First-principles data

## wurtzite-type Al₀.₇₅Y₀.₂₅N(0001) capacitor with N-terminated ZrN(111) electrodes at zero bias, 8 cation planes thick, ordered alloy with zigzag chains of the rarer cation, rock-salt ZrN strained to fit the film, single domain, at the interface that the polarization points toward
r2SCAN+rVV10 results
remark: not checked against measurements; an electrode reconstructed; an interface reacted
areal density of contacts from the film's Al to the electrode's Zr: 13.4 per nm²
shortest length of contacts from the film's Al to the electrode's Zr: 3.46 Å
mean length of contacts from the film's Al to the electrode's Zr: 3.49 Å
areal density of contacts from the film's Y to the electrode's Zr: 8.1 per nm²
shortest length of contacts from the film's Y to the electrode's Zr: 3.62 Å
mean length of contacts from the film's Y to the electrode's Zr: 3.65 Å